Calculated properties

monoclinic TlCa2PuBr8 (space group P2/m)
functional: r2SCAN+U
theoretical band gap E_g: 1.63 eV

triclinic ZnB12H12 (space group P-1)
functional: r2SCAN+rVV10
formation energy from the elements: -0.17 eV/atom

CdZn2S3 (space group Cc)
functional: r²SCAN
elastic stiffness C11: 118 GPa
elastic stiffness C12: 54.1 GPa
elastic stiffness C13: 44.4 GPa
elastic stiffness C22: 118 GPa
elastic stiffness C23: 45.2 GPa
elastic stiffness C33: 122 GPa

rhombohedral Fr2KV3F12 (space group R-3)
functional: r2SCAN+U
magnitude of m_s(V) with SOC: 1.51 μB
net μ_spin (SOC): 6.00 μB per formula unit

monoclinic Tl2BaThS4 (space group P2/m)
functional: r2SCAN+rVV10
formation energy from the elements: -1.60 eV/atom

MgIn4Sn (space group C2/c)
functional: r²SCAN
volume-normalised absorption cross-section of a small spherical particle in water over 400–700 nm: 4.6 μm²/μm³
volume-normalised absorption cross-section of a small spherical particle in water over 700–1350 nm: 1.3 μm²/μm³

monoclinic Ca4PtZn (space group C2/c)
functional: r²SCAN
n(Pt 5d) per atom summed over filled states: 9.5
normalized first moment of the occupied Pt 5d projected density of states about E_F: -3.22 eV
n(Zn 3d) per atom summed over filled states: 10
normalized first moment of the occupied Zn 3d projected density of states about E_F: -7.28 eV

monoclinic K3AcU2Te6 (space group C2/m)
functional: r2SCAN+rVV10 shifted to the HSE06 gap
refractive index for 589 nm light polarised parallel to the b-axis: 2.29
n (λ = 589 nm, E at 3° to a): 2.31
refractive index at 589 nm nearly normal to the ab plane: 2.32